First-principles data

compound	case	theory	remark	lower bound on the base-10 logarithm of the uptake rate on Ru(0001) relative to SiO2 at 150 °C	upper limit of log10(R_Ru(0001)/R_SiO2) for uptake at 150 °C
bare Ru(0001) as against amorphous SiO2 with 4.1 × 10¹⁴ OH/cm²	initial uptake of tricarbonyl(trimethylenemethane)ruthenium after the inhibitor acetic acid (100 Pa; a full layer wherever it stays), precursor supplied at 10 Pa	transition-state theory on optB88-vdW//r2SCAN+rVV10 (no better than guessing on published processes)	r2SCAN+rVV10 missed its lab check on sticking probabilities; first steps on ideal surfaces, not a film's selectivity; one patch of a glass that a learned potential made; the limits are for a further step that takes 1 s or no time; the reference surface relaxed to a lower form; the slab has a lower form; this approach missed its lab check on selectivity; uptake on Ru(0001) is rough; uptake on SiO2 may be too high	-9.7	-8.2